{"formula": "ErCrTeO6", "sg": "P-31c, trigonal", "xc": "r²SCAN+U", "average net Bader charge per Er atom [e]": 2.32, "average net Bader charge per Cr atom [e]": 1.89, "average net Bader charge per Te atom [e]": 3.44, "average net Bader charge per O atom [e]": -1.28}
{"formula": "Sr3Fe2VO9", "sg": "P-3m1, trigonal", "xc": "r²SCAN+U", "DOS at EF [per eV per atom]": 0.081}
{"formula": "VMnRh2", "sg": "P4/mmm, tetragonal", "xc": "r2SCAN meta-GGA", "main component Vzz of the EFG tensor at V [×10²¹ V/m²]": 2.11, "asymmetry parameter η of the V EFG tensor": 0.00, "V quadrupolar coupling magnitude [MHz]": 2.65, "max. NQR freq. (V) [MHz]": 0.567, "main component Vzz of the EFG tensor at Mn [×10²¹ V/m²]": -0.21, "asymmetry parameter η of the Mn EFG tensor": 0.00}
{"formula": "Ba2Pt3AuZn4", "sg": "P-4m2, tetragonal", "xc": "r2SCAN meta-GGA", "average net Bader charge per Ba atom [e]": 1.33, "average net Bader charge per Pt atom [e]": -1.13, "average net Bader charge per Au atom [e]": -0.69, "average net Bader charge per Zn atom [e]": 0.36}
{"formula": "G-phase Mn6Ni16Si7", "xc": "r2SCAN meta-GGA", "reflectance (λ = 450 nm) [%]": 53, "reflectance (λ = 550 nm) [%]": 55, "reflectance (λ = 633 nm) [%]": 57, "reflectance (λ = 650 nm) [%]": 57}
{"formula": "AgCu2Br6", "sg": "C2/c, monoclinic", "xc": "r²SCAN+U+rVV10", "DOS at EF [per eV per atom]": 0.53}
{"formula": "Li3CeNp2Se6", "sg": "C2/m, monoclinic", "xc": "r2SCAN meta-GGA", "shortest Li–Se bond length [Å]": 2.86, "shortest Np–Se bond length [Å]": 2.94, "shortest Ce–Se bond length [Å]": 2.97}
{"formula": "NaGa(NH2)4", "sg": "P21/c, monoclinic", "xc": "r²SCAN+rVV10", "number of electrons in occupied 1s states per H atom": 0.4, "occupied H 1s band center relative to the valence band maximum [eV]": -5.52}